rhombohedral YBiCl6 (R3) by r²SCAN with the gap of HSE06, with independent particles → imaginary part of the film's refractive index at 193 nm 1.06, thin-film refractive index (n) at λ = 193 nm 2.26
orthorhombic LaCo2Ga (Pmma) by r²SCAN, with independent particles → imaginary part of the film's refractive index at 193 nm 1.84, thin-film refractive index (n) at λ = 193 nm 1.15, thickness for OD 3 at 193 nm 61 nm
rhombohedral MgTe (R3m) by r²SCAN with the gap of HSE06, with independent particles → imaginary part of the film's refractive index at 193 nm 2.09, thin-film refractive index (n) at λ = 193 nm 2.20
trigonal BiScCl6 (P-31c) by r²SCAN with the gap of HSE06, with independent particles → imaginary part of the film's refractive index at 193 nm 1.25, thin-film refractive index (n) at λ = 193 nm 2.15
monoclinic CaZn3Sb8O16 (P2) by r²SCAN+rVV10 with the gap of HSE06, with independent particles → imaginary part of the film's refractive index at 193 nm 1.23, thin-film refractive index (n) at λ = 193 nm 1.97